InAuPdSn (space group P3m1, no. 156) by DFT-PBEsol -> unit cell dimension a 4.169 angstrom, unit cell dimension c 5.522 angstrom, crystallographic density D<sub>x</sub> 10.73 g cm⁻³, mean nearest-neighbor separation 2.735 angstrom, shortest interatomic contact 2.720 angstrom
GeBiSbSe<sub>4</sub>, sheet by DFT-PBEsol -> unit cell dimension a 3.989 angstrom, geometric thickness (center to center of the outermost atoms) 10.35 angstrom
LiSbSe2 (space group P21/m) by DFT-PBE -> unit cell dimension a 5.797 angstrom, length of lattice vector b 5.746 angstrom, unit cell dimension c 5.948 angstrom, crystallographic density D<sub>x</sub> 4.808 g cm⁻³, mean nearest-neighbor separation 2.661 angstrom, conventional unit cell angle β 92.17 deg
Bi<sub>4</sub>InSbTe<sub>9</sub> (space group P1, no. 1) by PBE+D3(BJ) -> unit cell dimension a 4.351 angstrom, length of lattice vector b 10.34 angstrom, unit cell dimension c 11.46 angstrom